DFT results

[r²SCAN] VO2F [Cc]: modulus of rigidity (G) = 30 GPa, Young's modulus = 68 GPa
[an independent-particle absorption spectrum (r2SCAN+U)] La₂CuScO₆ [P2₁/c, No. 14]: theoretical maximum solar cell efficiency for a film 100 nm thick = 27.0 %